Crystal; Case; Method; Remark; Initial-state In 1s binding energy relative to the average for indium in the defect-free film [eV]; Initial-state chemical shift of the In 1s XPS binding energy from the same atom's defect-free value [eV]
low-density amorphous InGaZnO4 (5.53 g/cm³); "In atom (bonded to 4 O; to 5 O without the defect; 2.42 Å from the defect) at an O vacancy (charge 0; the missing O was bonded to 1 In, 2 Ga and 1 Zn; nearest metals Ga at 1.7 Å, Zn at 1.8 Å, In at 2.4 Å, Ga at 2.5 Å and Ga at 3.4 Å)"; r2SCAN meta-GGA; "not checked against measurements; a learned potential made the glass; with the core hole its sign may differ"; 0.08; 0.21